r2SCAN shifted to the HSE06 gap predicts that tetragonal RbTlCdF4 (I4mm) has a n∞ of 1.65, an ε_inf of 2.71, a RI at 589 nm of 1.67, a birefringence in the long-wavelength limit of 0.010, a refractive-index anisotropy at 589 nm of 0.009 and a V-number of 37.
r2SCAN shifted to the HSE06 gap predicts that trigonal PdIr2O6 (P321) has a n∞ of 4.33, an ε_inf of 18.8, a RI at 589 nm of 3.80, a birefringence in the long-wavelength limit of 0.236, a refractive-index anisotropy at 589 nm of 0.496 and a threshold energy for direct absorption of 1 per micrometer of 1.13 eV.
r2SCAN+rVV10 shifted to the HSE06 gap gives triclinic C8H18N12 (P-1) a n∞ of 1.65, an ε_inf of 2.74, a RI at 589 nm of 1.68, a birefringence in the long-wavelength limit of 0.195, a refractive-index anisotropy at 589 nm of 0.207 and a V-number of 47.
r2SCAN shifted to the HSE06 gap gives orthorhombic SrMgO2 (Pnma) a n∞ of 1.78, an ε_inf of 3.16, a RI at 589 nm of 1.80, a birefringence in the long-wavelength limit of 0.008, a refractive-index anisotropy at 589 nm of 0.007 and a V-number of 43.
r2SCAN+rVV10 shifted to the HSE06 gap gives monoclinic Ga3HfBr7 (Cm) a n∞ of 2.21, an ε_inf of 4.87, a RI at 589 nm of 2.34, a birefringence in the long-wavelength limit of 0.079, a refractive-index anisotropy at 589 nm of 0.114 and a V-number of 11.
r2SCAN+rVV10 shifted to the HSE06 gap predicts that tetragonal Cs4InSbBr12 (P4/mmm) has a n∞ of 2.04, an ε_inf of 4.16, a RI at 589 nm of 1.67, a birefringence in the long-wavelength limit of 0.036, a refractive-index anisotropy at 589 nm of 0.002 and a threshold energy for direct absorption of 1 per micrometer of 1.31 eV.
r2SCAN shifted to the HSE06 gap predicts that orthorhombic ordered K0.4Li0.6F (Amm2) has a n∞ of 1.37, an ε_inf of 1.89, a RI at 589 nm of 1.38, a birefringence in the long-wavelength limit of 0.011, a refractive-index anisotropy at 589 nm of 0.012 and a V-number of 110.
r2SCAN+rVV10 shifted to the HSE06 gap predicts that AcSeCl (Pnma) has a n∞ of 2.34, an ε_inf of 5.45, a RI at 589 nm of 2.44, a birefringence in the long-wavelength limit of 0.059, a refractive-index anisotropy at 589 nm of 0.076 and a threshold energy for direct absorption of 1 per micrometer of 3.24 eV.
r2SCAN shifted to the HSE06 gap predicts that monoclinic ordered Cs1.5Rb0.5TcO4 (C2/m) has a n∞ of 1.83, an ε_inf of 3.34, a RI at 589 nm of 1.62, a birefringence in the long-wavelength limit of 0.026, a refractive-index anisotropy at 589 nm of 0.293 and a threshold energy for direct absorption of 1 per micrometer of 1.63 eV.
r2SCAN+rVV10 shifted to the HSE06 gap predicts that C5H8O3S (P-1) has a n∞ of 1.63, an ε_inf of 2.65, a RI at 589 nm of 1.64, a birefringence in the long-wavelength limit of 0.104, a refractive-index anisotropy at 589 nm of 0.111 and a V-number of 60.
r2SCAN shifted to the HSE06 gap + SOC gives cubic CsHg4I (F-43m) a n∞ of 3.08, an ε_inf of 9.49, a RI at 589 nm of 4.14, a threshold energy for direct absorption of 1 per micrometer of 1.03 eV, a computed E_onset − Eg of 0.43 eV and a threshold energy for direct absorption of 10 per micrometer of 1.91 eV.
r2SCAN+rVV10 shifted to the HSE06 gap predicts that rhombohedral RbYS2 (R-3m) has a n∞ of 2.13, an ε_inf of 4.53, a RI at 589 nm of 2.22, a birefringence in the long-wavelength limit of 0.076, a refractive-index anisotropy at 589 nm of 0.095 and a V-number of 16.
r2SCAN+rVV10 shifted to the HSE06 gap predicts that LiAgBa2Br6 (P21/c) has a n∞ of 1.90, an ε_inf of 3.60, a RI at 589 nm of 1.94, a birefringence in the long-wavelength limit of 0.023, a refractive-index anisotropy at 589 nm of 0.025 and a V-number of 32.
r2SCAN+rVV10 shifted to the HSE06 gap gives C6H8N2O2 (P-1) a n∞ of 1.73, an ε_inf of 3.00, a RI at 589 nm of 1.77, a birefringence in the long-wavelength limit of 0.424, a refractive-index anisotropy at 589 nm of 0.478 and a V-number of 26.
r2SCAN shifted to the HSE06 gap gives monoclinic CaAg2AlF8 (P2/m) a n∞ of 2.07, an ε_inf of 4.28, a RI at 589 nm of 1.39, a birefringence in the long-wavelength limit of 1.332, a refractive-index anisotropy at 589 nm of 0.824 and a threshold energy for direct absorption of 1 per micrometer of 1.01 eV.
r2SCAN shifted to the HSE06 gap + SOC predicts that NaBiGeS3 (P21/m) has a n∞ of 2.99, an ε_inf of 8.95, a RI at 589 nm of 3.54, a birefringence in the long-wavelength limit of 0.590, a refractive-index anisotropy at 589 nm of 1.129 and a threshold energy for direct absorption of 1 per micrometer of 1.58 eV.
r2SCAN+rVV10 shifted to the HSE06 gap predicts that Na3Dy2BiTe6 (C2/m) has a n∞ of 2.86, an ε_inf of 8.17, a RI at 589 nm of 3.28, a birefringence in the long-wavelength limit of 0.204, a refractive-index anisotropy at 589 nm of 0.349 and a threshold energy for direct absorption of 1 per micrometer of 2.80 eV.
r2SCAN+rVV10 shifted to the HSE06 gap gives monoclinic Hg2C2S3I4 (P2_1/c) a n∞ of 2.38, an ε_inf of 5.67, a RI at 589 nm of 2.64, a birefringence in the long-wavelength limit of 0.446, a refractive-index anisotropy at 589 nm of 0.670 and a threshold energy for direct absorption of 1 per micrometer of 2.58 eV.
r2SCAN+rVV10 shifted to the HSE06 gap gives Cs2CuAuCl6 (I4/mmm) a n∞ of 3.24, an ε_inf of 10.5, a birefringence in the long-wavelength limit of 1.799, a refractive-index anisotropy at 589 nm of 1.069, a threshold energy for direct absorption of 1 per micrometer of 0.88 eV and a computed E_onset − Eg of 0.04 eV.
r2SCAN+rVV10 shifted to the HSE06 gap gives monoclinic C8H7ClO2S (P2_1/c) a n∞ of 1.81, an ε_inf of 3.28, a RI at 589 nm of 1.86, a birefringence in the long-wavelength limit of 0.060, a refractive-index anisotropy at 589 nm of 0.061 and a V-number of 22.
r2SCAN+rVV10 shifted to the HSE06 gap predicts that monoclinic K2NpBr4Cl2 (C2/m) has a n∞ of 1.77, an ε_inf of 3.15, a RI at 589 nm of 1.81, a birefringence in the long-wavelength limit of 0.040, a refractive-index anisotropy at 589 nm of 0.046 and a V-number of 28.
r2SCAN+rVV10 shifted to the HSE06 gap predicts that monoclinic Ag4GeTe3 (Cc) has a n∞ of 4.56, an ε_inf of 20.8, a RI at 589 nm of 3.52, a birefringence in the long-wavelength limit of 0.887, a refractive-index anisotropy at 589 nm of 0.368 and a threshold energy for direct absorption of 1 per micrometer of 0.69 eV.
r2SCAN+rVV10 shifted to the HSE06 gap gives tetragonal Cs3Hg2Br5Cl2 (I4/mmm) a n∞ of 2.02, an ε_inf of 4.06, a RI at 589 nm of 2.23, a birefringence in the long-wavelength limit of 0.054, a refractive-index anisotropy at 589 nm of 0.134 and a threshold energy for direct absorption of 1 per micrometer of 1.83 eV.
r2SCAN+rVV10 shifted to the HSE06 gap gives triclinic C11H17F3N2O2 (P-1) a n∞ of 1.62, an ε_inf of 2.62, a RI at 589 nm of 1.65, a birefringence in the long-wavelength limit of 0.228, a refractive-index anisotropy at 589 nm of 0.283 and a V-number of 24.
In the lab, GaF3 (R-3c) shows a refractive index of 1.457 (at 589 nm, only one index listed). r2SCAN shifted to the HSE06 gap predicts that GaF3 (Pm-3m) has a n∞ of 1.40, an ε_inf of 1.97, a RI at 589 nm of 1.41, a V-number of 97, a threshold energy for direct absorption of 1 per micrometer of 7.83 eV and a computed E_onset − Eg of 0.73 eV.
r2SCAN+rVV10 shifted to the HSE06 gap gives monoclinic SrBiBSe4 (C2/m) a n∞ of 2.80, an ε_inf of 7.86, a RI at 589 nm of 3.27, a birefringence in the long-wavelength limit of 0.512, a refractive-index anisotropy at 589 nm of 0.996 and a threshold energy for direct absorption of 1 per micrometer of 2.26 eV.
r2SCAN+U shifted to the HSE06 gap gives orthorhombic ZnFeF5·2H2O (Imma) a n∞ of 1.50, an ε_inf of 2.25, a RI at 589 nm of 1.51, a birefringence in the long-wavelength limit of 0.025, a refractive-index anisotropy at 589 nm of 0.023 and a V-number of 48.
r2SCAN+U shifted to the HSE06 gap gives cubic Tl4PaU3O12 (Im-3m) a n∞ of 2.27, an ε_inf of 5.17, a RI at 589 nm of 2.34, a V-number of 25, a threshold energy for direct absorption of 1 per micrometer of 3.84 eV and a computed E_onset − Eg of 0.17 eV.
r2SCAN+rVV10 shifted to the HSE06 gap predicts that triclinic C8H5BrN2S (P-1) has a n∞ of 1.98, an ε_inf of 3.93, a RI at 589 nm of 2.09, a birefringence in the long-wavelength limit of 0.709, a refractive-index anisotropy at 589 nm of 0.885 and a V-number of 10.
r2SCAN shifted to the HSE06 gap predicts that monoclinic LiSr2PuO6 (P2_1/c) has a n∞ of 2.10, an ε_inf of 4.42, a RI at 589 nm of 2.19, a birefringence in the long-wavelength limit of 0.012, a refractive-index anisotropy at 589 nm of 0.012 and a V-number of 16.
r2SCAN shifted to the HSE06 gap predicts that trigonal CaNpTiO6 (P-31c) has a n∞ of 2.09, an ε_inf of 4.38, a RI at 589 nm of 2.15, a birefringence in the long-wavelength limit of 0.252, a refractive-index anisotropy at 589 nm of 0.282 and a V-number of 25.
r2SCAN+rVV10 shifted to the HSE06 gap predicts that monoclinic C4H10ClF2N (P2_1/c) has a n∞ of 1.57, an ε_inf of 2.47, a RI at 589 nm of 1.58, a birefringence in the long-wavelength limit of 0.027, a refractive-index anisotropy at 589 nm of 0.028 and a V-number of 65.